DFT results

YGa2Al in No. 123 by r2SCAN meta-GGA -> reflectivity for light of wavelength 450 nm 70 %, reflectivity for light of wavelength 550 nm 70 %, reflectivity for light of wavelength 633 nm 68 %, reflectivity for light of wavelength 650 nm 67 %
YbBi2O4I in No. 123 by r2SCAN meta-GGA -> me* (∥ ab) 23 m_0
La4NiGa12 in Im-3m by r2SCAN meta-GGA -> average La Bader charge 1.28 e, average Ni Bader charge -0.38 e, average Ga Bader charge -0.40 e
Sr2MgCu2 in No. 71 by r2SCAN meta-GGA -> average Sr Bader charge 1.21 e, average Mg Bader charge 0.54 e, average Cu Bader charge -1.48 e
RbCrUO6 in No. 14 by r²SCAN+U -> G-modulus 20.9 GPa, Young's modulus 53.4 GPa, lateral contraction ratio ν 0.28, ρ 5.33 g/cm3, bulk modulus of elasticity 32.1 GPa, universal anisotropy factor AU 2.4
TlAuUSe3 in Cmcm by r²SCAN+rVV10 shifted to the HSE06 gap -> calculated absorption onset energy minus bandgap 0.56 eV, energy at which direct absorption first reaches 10 per micrometre 2.23 eV, direct absorption coefficient at 589 nm 2.3 per μm, maximum theoretical PV efficiency for a 0.5-micrometer-thick absorber (direct absorption only) 13.8 %
olivine NaYbGeO4 by HSE06 hybrid DFT -> calculated energy band gap 5.00 eV
ordered In0.875Ga0.125P in No. 216 by r²SCAN+rVV10 -> principal EFG component Vzz at the Ga site 0.00 ×10²¹ V/m²
GaTeSe2 in No. 1 by r²SCAN+rVV10 -> Pugh's ductility index (B/G) 1.86, longitudinal acoustic velocity 2.51 km s⁻¹, shear wave velocity 1.40 km s⁻¹, Debye sound velocity vD 1.56 km s⁻¹, Debye temp. 150 K, κ_min 0.31 W/(m·K)
Zr5Co2Ni in I4/mcm by r2SCAN meta-GGA -> average volume per atom 18.0 Å³/atom
Li3Ni3O3F5 in No. 8 by r²SCAN+U -> heat of formation -2.12 eV atom⁻¹
Zr2PtAu3 in P4mm by r2SCAN meta-GGA -> DOS at the Fermi level 0.33 per eV per atom
C15H9BrCrO3 in No. 2 by r²SCAN+rVV10 shifted to the HSE06 gap -> long-wavelength refractive index 1.91, optical permittivity ε_opt 3.65, 589 nm refractive index 1.98, birefringence in the long-wavelength limit 0.208, 589 nm birefringence 0.251, Abbe number Vd 17
ScCrPoO6 in P-31c by r²SCAN shifted to the HSE06 gap -> calculated absorption onset energy minus bandgap 0.04 eV, energy at which direct absorption first reaches 10 per micrometre 1.96 eV, direct absorption coefficient at 589 nm 29 per μm, maximum theoretical PV efficiency for a 0.5-micrometer-thick absorber (direct absorption only) 28.0 %
Sc3SBr4Cl3 in No. 156 by HSE06 hybrid DFT -> calculated energy band gap 3.84 eV
Ca2Zn3Ga in Cm by r2SCAN meta-GGA -> stiffness matrix element C46 7.2 GPa